crystal, space group, case, functional, remark, result, lab value
AlNaSe2, I-42d, -, GGA-PBEsol, -, single-crystal elastic constant C44 16.88 GPa, -
HfGeO4, C2/c, "Si atom occupying a Ge lattice site, substituted fraction x = 1/4", HSE, -, calculated widest gap in the density of states around E_F 6.247 eV; calculated energy separation between the highest filled and lowest empty states 6.247 eV, -
AlGa6P2As5, Cm, -, HSE, -, calculated widest gap in the density of states around E_F 1.883 eV; calculated energy separation between the highest filled and lowest empty states 1.883 eV, -
HgLiRbF6, P312, -, DFT-LDA, -, average DOS within approximately ±0.4 eV of the Fermi level 0.606 states/eV per atom, -
Fr2ThI6, P-3m1, "(10-10) surface, 14.5 Å film", r²SCAN, -, surface formation energy 0.08 J/m², -
Ag2NaK3As2, Pm, "Ca atom occupying a K lattice site (next to 4 Ag, 4 As, 4 K and 3 Na), substituted fraction x = 1/12", GGA-PBEsol, -, calculated widest gap in the density of states around E_F 0.722 eV; calculated energy separation between the highest filled and lowest empty states 0.000 eV, -
WGe2, Cmcm, -, TASK, -, average DOS within approximately ±0.4 eV of the Fermi level 0.321 states/eV per atom, -
InGeGaTe3, Fmm2, -, GGA-PBEsol, "doubtful: the k-mesh, or the interpolation on it, may be too coarse", cell volume per atom 26.6 A^3/atom, -
In5P3AsSb, Cm, "neutral O interstitial, 30-atom host supercell", r2SCAN+D3(BJ), -, calculated widest gap in the density of states around E_F 0.564 eV; calculated energy separation between the highest filled and lowest empty states 0.564 eV, -
Ni4AgAl5, P4/mmm, "(101) surface, 11.3 Å film", DFT-LDA, -, average DOS within approximately ±0.2 eV of the Fermi level 0.445 states/eV per atom, -
HfWN, P3m1, -, PET-OMat-S (machine-learned potential), -, incompressibility 234 GPa, -
RbCl3, P-1, "(100) face, 5.5 Å thin film", HSE12s, -, electron affinity (EA) 4.00 eV, -
Zn5S4Te, I-4, "(100) face, 8.7 Å thin film", r²SCAN, -, electron affinity (EA) 3.69 eV, -
Nb2LiNaSe4, P-3m1, -, r²SCAN, -, hole conductivity effective mass (directional harmonic mean) 0.668 m₀, -
Sc8S4AsSe7, C2, close pair, GGA-PBEsol, -, energy of the pair relative to the two isolated defects -0.971 eV, -
La2AsSe, P4/mmm, "(110) face, 15.2 Å thin film", optB88-vdW, doubtful, average DOS within approximately ±0.2 eV of the Fermi level 0.389 states/eV per atom, -
SrCu2O2, I41/amd, "S substituting for O, 1 in 20", HSE, -, calculated widest gap in the density of states around E_F 3.141 eV; calculated energy separation between the highest filled and lowest empty states 3.141 eV, "undoped SrCu2O2 (tetragonal, I41/amd): band gap 3.3 eV (direct)"
Ga2Al5N7, C2/m, -, GGA-PBEsol, without LO-TO splitting, maximum zone-center phonon frequency (no LO-TO splitting) 726 cm^-1, -
CuHfGe2, P4/nmm, "(101) face, 3.5 Å thin film", r²SCAN, -, nearest-neighbor distance averaged over all atoms 2.454 angstrom; slab thickness between the outermost nuclei 2.702 angstrom; closest atom–atom distance 2.324 angstrom, -
Ca6O5F, C2/m, "(010) face, 5.1 Å thin film", HISS, -, calculated bandgap 0.00 eV, -
BiIn, P-6m2, -, r²SCAN, -, cell parameter a 3.461 angstrom; cell parameter along the c axis 5.684 angstrom, -
In4P3As, P3m1, "(11-20) face, 10.5 Å thin film", PET-MAD-S 1.6 (machine-learned potential), -, surface formation energy 0.60 J/m², -
Sr2O5I, C2, "(100) surface, 13.6 Å film", r²SCAN, "doubtful: the cells may differ in a second way, such as a distortion that only some of them made, so their differences needn't come from the stated change", average DOS within approximately ±0.2 eV of the Fermi level 0.428 states/eV per atom, -
AgCo7, Cm, -, PBEsol+DMFT, -, maximum dynamically screened moment of a d shell in the paramagnetic state 0.966 μ_B; largest instantaneous d-electron local moment 1.654 μ_B; quasiparticle mass renormalisation 2.419, -
Zn3MgSe2Te2, Cm, -, r²SCAN, -, cell parameter a 14.07 angstrom; lattice constant b 4.212 angstrom; cell parameter along the c axis 7.318 angstrom; conventional-cell β 99.85 deg, -
CdZnPb2As4, I-4, -, PET-MAD-S 1.6 (machine-learned potential), -, incompressibility 52 GPa, -
Ti3Pt3Ge2Si, Imm2, -, MACE-MPA-0 (machine-learned potential), -, incompressibility 166 GPa, -
β-Pt3Nb, -, -, r²SCAN, -, average DOS within approximately ±0.4 eV of the Fermi level 0.470 states/eV per atom, -
Sr6Y3CdAg5, Pmc21, middle pair, GGA-PBEsol, "doubtful: the cell, or its vacuum, may be too small for this result", energy of the pair relative to the two isolated defects -0.055 eV, -
Au3InSr4N4, I4mm, -, SevenNet-0 (machine-learned potential), -, formation energy per atom -0.32 eV atom⁻¹, -
SrCaRu2Ge2, P4mm, "neutral Ca-on-Sr antisite, 24-atom cell", r²SCAN, -, average displacement of first-nearest-neighbor atoms away from the defect site -0.006 angstrom; maximum host-atom displacement 0.033 angstrom, -
Sr2LiAg3Al2Se8, P2, -, SevenNet-0 (machine-learned potential), doubtful: it relaxed to a cell whose proportions differ from the given one's by over 8%, v_t (polycrystal) 1.426 km/s; Debye temperature Θ_D from the average sound velocity 161.4 K, -